Compound, Theory, Remark, Result
the reaction P2* → 2 P* on Al/Co-terminated CoAl(110), rev-vdW-DF2, the saddle has no imaginary mode on a rigid slab, length of the breaking P-P bond at the TS 3.39 Å; net Bader charge of the adsorbate at the transition state -1.33 e; zero-point vibrational energy correction to the forward reaction barrier -0.01 eV
reaction P2* → 2 P* on Si-terminated C54-TiSi2(111), rev-vdW-DF2, -, "length of the breaking P-P bond at the TS 3.36 Å; imaginary frequency of the transition state (magnitude, rigid slab) 57 cm^-1; net Bader charge of the adsorbate at the transition state -2.11 e; zero-point vibrational energy correction to the forward reaction barrier 0.00 eV"
reaction P2* → 2 P* on Ni-terminated δ-Ni2Si(100) (axes b < a < c), rev-vdW-DF2, "the saddle has no imaginary mode on a rigid slab; the barrier may be too low, as DFT didn't follow the whole path", length of the breaking P-P bond at the TS 2.65 Å; net Bader charge of the adsorbate at the transition state -0.58 e; zero-point vibrational energy correction to the forward reaction barrier -0.02 eV
the reaction P2* → 2 P* on Ru/Si-terminated CsCl-type RuSi(110), rev-vdW-DF2, -, "length of the breaking P-P bond at the TS 3.54 Å; imaginary frequency of the transition state (magnitude, rigid slab) 124 cm^-1; net Bader charge of the adsorbate at the transition state -0.62 e; zero-point vibrational energy correction to the forward reaction barrier -0.01 eV"